Calculated properties

O vacancy with added NH near the interface of nitrided SiO2 on the polar faces of 4H-SiC, 0.9 Å past interface 1 into nitrided amorphous SiO2 on the 4H-SiC(0001) Si face by r2SCAN meta-GGA (remark: one site in one model; a metastable level in HSE06; the passivant doesn't stay bonded at the defect; includes a wider rearrangement of the stack; its rebonding leaves an atom further out short of a bond; the same calculation in HSE06 missed its lab check) -> (+2/+1) charge transition level above the VBM of 4H-SiC 0.57 eV, (+1/0) charge transition level above the VBM of 4H-SiC 0.37 eV